Simulation summary

crystal	system	theory	remark	result
step in which adsorbed CH$_{2}$CN and adsorbed O react to give adsorbed CHCN and adsorbed OH on Ni(111)	-	RPBE//rev-vdW-DF2	-	activation energy E$_{a}$ (reference: reactants adsorbed separately) 1.42 eV
hydroxylated (101) surface of α-cristobalite SiO$_{2}$, 4.9 OH nm⁻², all single silanols	reaction O-SiMe3* + O3 → O-SiMe2(OOOMe)* (oxidant's insertion; following O-H* + SiMe3(NMe2) → O-SiMe3* + HNMe2; the grafted Si is bonded to one O of the surface), cell cross-section 1.63 nm² parallel to the surface	transition-state theory on RPBE//r2SCAN+rVV10	not checked against measurements; one determinant describes ozone poorly	log10 of the number of barrier crossings per second per free site from the gas at 1 Torr, 100 °C -17.9; log10 of the number of barrier crossings per second per free site from the gas at 1 Torr, 200 °C -13.9; log10 of the number of barrier crossings per second per free site from the gas at 1 Torr, 300 °C -11.2; log10 of the number of barrier crossings per second per free site from the gas at 1 Torr, 400 °C -9.3
dissociation of MoO(acac)* into Mo(acac)* and O* on Mo(321)	acac: acetylacetonate	rev-vdW-DF2	the barrier may be far too high, as the path may not begin at the reactant's lowest pose	d(Mo–O) at the transition state for the bond being cleaved 2.63 Å; rigid-slab imaginary frequency at the first-order saddle point, given as a positive number 145 cm⁻¹; transition-state net Bader charge of the adsorbate -2.07 e; zero-point energy correction to the forward activation energy -0.06 eV
gaseous AlCl2(NH2)	name: amidodichloroaluminium	ωB97X-D3(BJ)	-	distance from central Al to ligand Cl 2.080 Å; Al-N internuclear distance 1.750 Å; angle between two Al–Cl bonds 119 °; θ(Cl–Al–N) 120 °
antipolar orthorhombic (Pbca) ZrO$_{2}$ doped with 25 cat.% Ti	fully relaxed Zr$_{24}$Ti$_{8}$O$_{64}$ supercell, one special quasi-random structure	HSE06 on r2SCAN+rVV10 geometries	not checked against measurements	theoretical bandgap (counting any defect levels) 4.22 eV
gas-phase reaction Hf(NMe2)3(NEtMe) → Hf(NHMe)(NMe2)3 + C2H4	-	ωB97M(2)//PBE0-D3(BJ)	not checked against measurements	one-step enthalpy of the transition state relative to the reactants at 298 K 278.2 kJ/mol
(111)-oriented silicon in which every top surface atom carries one H atom	etch step (*Si)3Si• + NF3(g) → (*Si)3SiF + NF2(g) (the dangling bond taking F from NF3), computational cell spanning 1.15 nm² in the surface plane	transition-state theory on r2SCAN+rVV10	this method missed its lab check on barriers; semilocal DFT tends to lower or remove radicals' barriers	decadic logarithm of the barrier-crossing frequency per vacant site in s⁻¹ from the gas at 1 Torr and 25 °C 2.7; decadic logarithm of the barrier-crossing frequency per vacant site in s⁻¹ from the gas at 1 Torr and 250 °C 2.9; decadic logarithm of the barrier-crossing frequency per vacant site in s⁻¹ from the gas at 1 Torr and 600 °C 3.2; log base 10 of the per-second reaction rate constant of the adsorbed species at 25 °C 10.7; log base 10 of the per-second reaction rate constant of the adsorbed species at 250 °C 11.6
gas-phase dissociation Si(OH)(OEt)3 → Si(OEt)3 + OH	-	ωB97M-V//ωB97X-D3(BJ)	not checked against measurements	dissociation energy at 0 K 5.95 eV